At the DFT (PBEsol) level, Br substituting for O (next to 1 W) in wolframite-type MgWO4 (P2/c) (1 in 16) (remark: doubtful: differences from other cells or methods may come from unequal k-meshes, smearings or other settings) shows a maximum atom-resolved spin moment of 0.363 μ_B.